At the r2SCAN level, In6Mg2Sr (Immm, orthorhombic) shows an a-axis lattice constant of 4.551 Å, a b lattice parameter of 8.087 Å and a length of lattice vector c of 13.49 Å.